Calculated properties

With rev-vdW-DF2, we obtain for solid Cr(tBu-amd)2(C4H6N3) (C4H6N3 has SMILES Cc1n[n-]c(C)n1) (molecular crystal, space group C2/c, 2 formula units per primitive cell) a ⟨Cr–N⟩ of 2.045 Å, a closest intermolecular N···H contact of 2.59 Å, a closest intermolecular C···H contact of 2.77 Å and a closest approach of hydrogen atoms in different molecules of 2.21 Å.